- an O vacancy with 2 N in place of 2 O beside it near the interface of amorphous HfO2 on amorphous SiO2, 1.2 Å into the amorphous HfO2 from interface 1: HSE (remark: one site in one model; this method missed its lab check) 177Hf isotropic hyperfine interaction at the main spin-bearing atom, charge state -1 219.0 MHz